First-principles data

* bilayer of PtSSe (S-Pt-Se from the bottom) on H-MoTe2 in AbA CbA stacking, sites lettered from the bottom, anions in capitals, strained to a common lattice: optB86b-vdW (remark: not checked against measurements) valence band maximum relative to the vacuum above -4.821 eV, conduction band minimum relative to the vacuum above -4.275 eV
* a 5-layer stack of WS2 in AbA BcB CaC BcB CbC stacking, sites lettered from the bottom, anions in capitals: DFT (LDA) (remark: not checked against measurements) valence band maximum relative to the vacuum above -5.246 eV, conduction band minimum relative to the vacuum above -4.303 eV